DFT results

Compound & Case & Functional & Remark & Position of the +2/+1 charge transition level relative to the valence-band maximum of 4H-SiC [eV] & +2/+1 charge-transition level with respect to the 4H-SiC CBM, positive below it [eV] & (+2/+1) charge transition level above the VBM of amorphous SiO$_2$ [eV] & Trap level (+2/+1) below E$_C$ of a-SiO$_2$ [eV] & Position of the +1/0 charge transition level relative to the valence-band maximum of 4H-SiC [eV] & +1/0 charge-transition level with respect to the 4H-SiC CBM, positive below it [eV] \\
\hline
O interstitial near the SiO$_2$/4H-SiC(11-20) interface & 0.6 Å into the amorphous SiO2 from interface 1, bonded to 2 Si at charge +2, bonded to 2 Si at charge -2 & HSE06 hybrid DFT & one site in one model; a metastable level; the defect moves or rebonds away from this site; this method missed its lab check & 1.22 & 1.91 & 3.62 & 3.85 & 0.82 & 2.31 \\